First-principles data

[rev-vdW-DF2] monoclinic ordered MoS0.75Se1.25 in Pm: hole mass (harmonic mean over directions) = 0.942 m_e
[DFT (r2SCAN)] Bi5 Pb3 Sb1 Te12, freestanding sheet (remark: doubtful): hole mass (harmonic mean over directions) = 0.294 m_e
[DFT (LDA)] BiSi2TaO8 in I-4m2: hole mass (harmonic mean over directions) = 0.586 m_e
[DFT (PBEsol)] A-type Lu2O3: hole mass (harmonic mean over directions) = 0.845 m_e, highest zone-centre vibration of the computed cell = 614.4 cm⁻¹
[DFT (LDA)] cubic As1 Br3 Sr3 in Pm-3m: hole mass (harmonic mean over directions) = 0.314 m_e, shear modulus (Hill average) = 21.84 GPa, Young's modulus (Hill average) = 54.74 GPa, elastic constant C11 = 93.10 GPa, elastic constant C12 = 8.94 GPa, elastic constant C44 = 13.62 GPa
[DFT (LDA)] monoclinic In1 N6 Sc2 Y3 in Cm: hole mass (harmonic mean over directions) = 0.572 m_e
[rSCAN] Cs3KF4 in Pm-3m (remark: doubtful): hole mass (harmonic mean over directions) = 1.797 m_e
[LDA+U] tetragonal Mo1 O10 Si1 V2 in P-4 (remark: doubtful): hole mass (harmonic mean over directions) = 3.114 m_e